First-principles data

## InAl<sub>2</sub>B<sub>2</sub>As<sub>5</sub> (R3m), germanium replacing arsenic (site 3 of 5), substituted fraction x = 1/15
HSE results
computed widest DOS gap near the Fermi level E<sub>F</sub>: 0.259 eV
computed E<sub>gap</sub> (HOMO-LUMO): 0.000 eV

## ScPd6Ga2 (C2/m), (010) surface, 6.7 Å film
HSE results
electronic DOS in a window of about ±0.2 eV centered on the Fermi energy: 0.315 states/eV per atom

## (010)-oriented Rb<sub>2</sub>TiBr<sub>4</sub>I<sub>2</sub> surface (C2/m), slab thickness = 3.7 Å
GGA-PBEsol results
specific surface energy: 0.1 J/m²

## Be3ZnO4 (I-42m), (100) surface, 8.0 Å film
HISS results
computed E<sub>g</sub>^dir: 2.673 eV

## (11-20)-oriented ZrHgS<sub>2</sub> surface (R-3m), slab thickness = 7.2 Å
BLYP results
computed E<sub>g</sub>^dir: 0.534 eV

## BaMgPdZn (R3m), Cd substituting for Mg, 1 in 8
PET-MAD-S 1.6 (machine-learned potential) results
substitutional energy: 0.0 eV

## TiSn<sub>2</sub>S<sub>2</sub>Te<sub>2</sub>Se<sub>2</sub> (C2/m)
r2SCAN-L results
remark: doubtful: it includes the strain energy of another functional's geometry
TiSn<sub>2</sub>S<sub>2</sub>Se<sub>4</sub>–TiSn<sub>2</sub>S<sub>2</sub>Te<sub>4</sub> mixing energy (C2/m endmembers as reference): 4.971 meV atom⁻¹

## Hf2Pt2Se5Te3 (Pm), neutral F interstitial, 24-atom cell
HSE06+D3(BJ) results
electronic DOS in a window of about ±0.4 eV centered on the Fermi energy: 0.145 states/eV per atom